Simulation summary

compound, space group, system, functional, remark, ionization potential [eV]
monoclinic ordered Sb2S0.5Te2.5, Cm, "freestanding sheet, 2 layers", DFT (LDA), doubtful, 4.75